Calculated properties

We ran PET-MAD-S 1.6 (machine-learned potential) on the (112̄0) facet of AcTlSe₂ (space group #166) (9.0-Å-thick slab) and found that its surface energy σ is 0.6 J/m^2.
When the (110) facet of Rh₅CuAl₄ (space group #123) (8.4-Å-thick slab) is calculated with r2SCAN, the surface energy σ is 2.2 J/m^2.
When the (100) facet of SmRuGe (space group #129) (4.3-Å-thick slab) is calculated with PBEsol, the surface energy σ is 1.4 J/m^2.
We ran r2SCAN on the (001) facet of MgInBr₃ (space group #62) (22.7-Å-thick slab) and found that its surface energy σ is 0.1 J/m^2.